First-principles data

With MS1, we obtain for cubic Ba2GaTaO6 (No. 225) a theoretical bandgap energy of 4.30 eV.
Calculations on rhombohedral Sn7Se5Te2 (No. 166) (same cell size and shape as Pb7Se5Te2) with hybrid DFT (HSE06) (remark: doubtful: the gap is so narrow that the bands may be crossed or inverted) yield a theoretical bandgap energy of 0.14 eV.
With r2SCAN+rVV10, we obtain for monoclinic Sn3S4Se2 (No. 12) (uniaxially strained by -4.5% along [010]) a theoretical bandgap energy of 0.69 eV.
Calculations on rhombohedral W2TiSi2C5 (No. 160) (uniaxially strained by +2% along [0001]) with HSE12s+SOC yield a theoretical bandgap energy of 0.00 eV.
With DFT (r2SCAN), we obtain for orthorhombic CaCdHgF6 (No. 44) (same cell size and shape as SrCaHgF6) a theoretical bandgap energy of 3.04 eV.
With hybrid DFT (HSE06), we obtain for Na2PdH6 (Fm-3m) a theoretical bandgap energy of 3.83 eV.
Calculations on tetragonal SnAuAgIn (No. 119) with hybrid DFT (HSE06) yield a theoretical bandgap energy of 0.00 eV.
Calculations on tetragonal Ta3Au2 (No. 139) with mBEEF yield a theoretical bandgap energy of 0.00 eV.